Computed values

Within HSE06, a (100) slab of Pt1 Sr1 Zn1 (space group P4/nmm) (8.7 Å thin film) (remark: doubtful: it includes the strain energy of another functional's geometry) is found to have a γ_surf of 0.83 J/m2.